Computed values

gas-phase dissociation Ru(Me-amd)(CO)2 → Ru(Me-amd)(CO) + CO, Me-amd: N,N'-dimethylacetamidinato; ωB97M-V//ωB97X-D3(BJ) (remark: not checked against measurements; far from the other functionals); dissociation energy at 0 K: 2.11 eV
Ni in place of one Ta atom 1.3 Å below the Al-terminated Al3Ta(110) surface; rev-vdW-DF2 (remark: this method missed its lab check on pure metals); substitution energy E_sub (Ni from FM bulk Ni, Ta to bulk Ta): 0.96 eV; E_segr from a like site at 4.0 Å depth to this site (negative if exothermic): 0.15 eV